formula	symmetry	system	functional	remark	surface energy per unit area [J/m^2]
rhombohedral Ba₃Au₂(112̄0) surface	R3̄, No. 148	-	r2SCAN	perhaps lowered by a distortion	0.4
hexagonal DyCuIn(112̄1) surface	P6̄2m, No. 189	-	r2SCAN	-	1.2
sulvanite-type copper vanadium telluride(100) surface	-	-	r2SCAN+rVV10	-	0.6
rhombohedral selenium(VI) fluoride (SeF₆)	R3̄, No. 148	(21̄1̄6) face	r2SCAN+rVV10	-	0.1